With DFT (PBEsol), we obtain for Cs4CdZnGe2 [C2/m] a theoretical minimum direct band gap of 0.302 eV. Calculations on IrNi7 [Fm-3m] (+3% uniaxial strain along [001]) with v2-sregTM yield a magnetic moment of 0.65 μB per atom. With MEAM (force field), we obtain for Mn5CoNi [R3m] (-1% biaxial strain in the (0001) plane) a volume of 11.9 Å³ per atom. With DFT (r2SCAN), we obtain for V8CrMo3 [C2/m] (+1.5% biaxial strain in the (100) plane) a theoretical electronic band gap of 0.00 eV.